DFT results

According to r²SCAN+rVV10, wurtzite GaN with B on 2.08% of the cation sites (stress-free, one quasi-random Ga47BN48 cell) (remark: not checked against measurements) has a unit-cell parameter a of 3.164 Å and a unit-cell dimension along the c axis of 5.154 Å.
According to r²SCAN+rVV10, cation-codoped polar orthorhombic HfO2 containing Ba (6.25% of cation sites) and Mo (6.25% of cation sites) (no applied stress, one SQS realization with cell contents Hf28Ba2Mo2O64) (remark: not checked against measurements) has a unit-cell parameter a of 5.274 Å, a cell length b of 5.078 Å and a unit-cell dimension along the c axis of 5.103 Å.
At the r²SCAN+rVV10 level, NaCl-type Al0.75Sc0.25N with In substituting 4.17% of the cations (no applied stress, one SQS realization with cell contents Al34Sc12In2N48) (remark: not checked against measurements) shows a unit-cell parameter a of 4.200 Å.
At the PBEsol level, Ruddlesden-Popper Sr3Sn2O7 (stress-free, space group Cmc21, the ideal Ruddlesden-Popper cell's axes a ≤ b) shows a cell parameter a of 4.062 Å, a unit-cell dimension b of 4.062 Å, a length of lattice vector c of 20.589 Å and a volume per f.u. of 169.82 Å^3.
At the PBEsol level, wurtzite Al0.75Sc0.25N with hafnium substituted on 6.25% of cation sites and a compensating cation-vacancy concentration of 2.08% of cation sites ((0001) film, -3% epitaxial strain, one Al32Sc12Hf3N48 SQS supercell) (remark: not checked against measurements) shows a unit-cell parameter a of 3.184 Å and a unit-cell dimension along the c axis of 5.084 Å.
At the r2SCAN level, Yb-substituted GaN in the layered hexagonal phase, kept flat, with Yb at 4.17% cation-site occupancy (no applied stress, one SQS realization with cell contents Ga46Yb2N48) (remark: not checked against measurements) shows a unit-cell parameter a of 3.330 Å and a unit-cell dimension along the c axis of 4.741 Å.
According to r2SCAN, ScRu3C (Pm-3m) has an a-axis lattice constant of 4.056 Å. As measured, ScRu3C (Pm-3m) has a = 4.031 Å (filled Cu3Au type, slightly carbon-deficient ScRu3C1-x, in equilibrium with Ru and C).
According to r²SCAN+rVV10, ZB GaN containing 25% boron (cation basis) (no applied stress, one SQS realization with cell contents Ga36B12N48) (remark: not checked against measurements) has a unit-cell parameter a of 4.278 Å.
According to PBEsol, cubic rocksalt (B1) AlN with magnesium and zirconium substituting 4.17% and 4.17% of the cations, respectively (no applied stress, one SQS realization with cell contents Al44Mg2Zr2N48) (remark: not checked against measurements) has a unit-cell parameter a of 4.090 Å.
At the HSE06 level, wurtzite GaN with silicon substituted on 12.5% of cation sites and a compensating cation-vacancy concentration of 4.17% of cation sites (no applied stress, one SQS realization with cell contents Ga40Si6N48) (remark: not checked against measurements) shows a unit-cell parameter a of 3.155 Å and a unit-cell dimension along the c axis of 5.124 Å.
According to r2SCAN, orthorhombic Ba3Al2Ge2 (Immm) (c > b > a) has an a-axis lattice constant of 4.349 Å, a unit cell dimension b of 5.162 Å and a length of lattice vector c of 20.023 Å.
According to r²SCAN+rVV10, Ca-substituted polar orthorhombic HfO2 with Ca on 6.25% of cation sites and 3.12% of the O sites vacant to compensate it (no applied stress, one SQS realization with cell contents Hf30Ca2O62) (remark: not checked against measurements) has a unit-cell parameter a of 5.241 Å, a cell length b of 5.023 Å and a unit-cell dimension along the c axis of 5.085 Å.